Formula; Symmetry; System; Theory; Remark; ΔE_f relative to substitutional Sb on the Co sublattice [eV]
CoSi2 (cobalt disilicide); Fm-3m, No. 225; Sb on Si's site near Si on Co's site; DFT-r2SCAN; "not checked against measurements; probably only metastable against splitting into two defects"; -0.21